Calculated properties

amorphous InGaZnO₄ with a low mass density of 5.24 g cm⁻³, Zn atom (bonded to 4 O; 1.81 Å from the defect) at an O vacancy (charge +2; the missing O was bonded to 2 Ga and 2 Zn; nearest metals Zn at 1.8 Å, Zn at 2.5 Å, Ga at 2.5 Å, Ga at 2.6 Å and Zn at 3.5 Å) by HSE06 on r2SCAN geometries (remark: such values missed their lab check; a learned potential made the glass; includes a lasting rearrangement of the glass) -> quadrupole coupling C_Q of ⁶⁷Zn 23.3 MHz